First-principles data

At the binary-encounter-Bethe (BEB) theory on Hartree-Fock orbitals with an ωB97M-V threshold level, gaseous AlH2Cl (name: chlorodihydridoaluminium) (remark: not checked against measurements) shows a Maxwellian electron-impact ionization rate coefficient at T$_e$ = 2 eV of 1.3e-16 m³/s, a Maxwellian electron-impact ionization rate coefficient at T$_e$ = 3 eV of 1.3e-15 m³/s, a Maxwellian electron-impact ionization rate coefficient at T$_e$ = 5 eV of 9.8e-15 m³/s and a Maxwellian electron-impact ionization rate coefficient at T$_e$ = 10 eV of 5.2e-14 m³/s.